Fe₄YB [P6/mmm] | r2SCAN meta-GGA | B-site Vzz: -0.63 ×10²¹ V/m² | B quadrupolar asymmetry parameter ηQ: 0.00 | abs(CQ) for B: 0.623 MHz | highest B NQR frequency: 0.311 MHz
Sc2Se3 [Immm] | r2SCAN meta-GGA | Sc-site Vzz: 1.02 ×10²¹ V/m² | Sc quadrupolar asymmetry parameter ηQ: 0.01 | abs(CQ) for Sc: 5.41 MHz | highest Sc NQR frequency: 1.16 MHz
AlMgSc₆ [P4/mmm] | r2SCAN meta-GGA | Mg-site Vzz: -0.30 ×10²¹ V/m² | Mg quadrupolar asymmetry parameter ηQ: 0.00 | abs(CQ) for Mg: 1.43 MHz | highest Mg NQR frequency: 0.430 MHz | Al-site Vzz: 0.02 ×10²¹ V/m²
IrNbSr [P4/nmm] | r2SCAN meta-GGA | Sr-site Vzz: -1.72 ×10²¹ V/m² | Sr quadrupolar asymmetry parameter ηQ: 0.00 | abs(CQ) for Sr: 12.6 MHz | highest Sr NQR frequency: 2.11 MHz | Nb-site Vzz: 7.92 ×10²¹ V/m² | Nb quadrupolar asymmetry parameter ηQ: 0.00
CuAgZn [Imm2] | r2SCAN meta-GGA | Zn-site Vzz: 0.57 ×10²¹ V/m² | Zn quadrupolar asymmetry parameter ηQ: 0.07 | abs(CQ) for Zn: 1.68 MHz | highest Zn NQR frequency: 0.502 MHz
GaZnCo₂ [P4/mmm] | r2SCAN meta-GGA | Co-site Vzz: -0.63 ×10²¹ V/m² | Co quadrupolar asymmetry parameter ηQ: 0.42 | abs(CQ) for Co: 6.35 MHz | highest Co NQR frequency: 1.34 MHz | Zn-site Vzz: -1.81 ×10²¹ V/m² | Zn quadrupolar asymmetry parameter ηQ: 0.00
InZn₂Pd [Cmcm] | r2SCAN meta-GGA | Pd-site Vzz: 2.71 ×10²¹ V/m² | Pd quadrupolar asymmetry parameter ηQ: 0.14 | abs(CQ) for Pd: 43.3 MHz | highest Pd NQR frequency: 12.9 MHz | Zn-site Vzz: -3.05 ×10²¹ V/m² | Zn quadrupolar asymmetry parameter ηQ: 0.08
Al₃Pt₄Y [R3̄m] | r2SCAN meta-GGA | Y-site Vzz: -0.88 ×10²¹ V/m² | Y quadrupolar asymmetry parameter ηQ: 0.00